First-principles data

## Au2AgSn4 [R-3m], at 4.5 GPa
rMS-RPBEl results
theoretical bandgap: 0.00 eV

## monoclinic C6H6S6 [#14], 6 GPa
DFT (LDA) results
theoretical bandgap: 1.98 eV

## triclinic C2H8ClNOSi [#2]
DFT (LDA) results
theoretical bandgap: 4.87 eV

## tetragonal Ag3Ni3Sn2 [#99], biaxial ε_∥ = -1.2%, (001) plane
DFT-PBEsol results
theoretical bandgap: 0.00 eV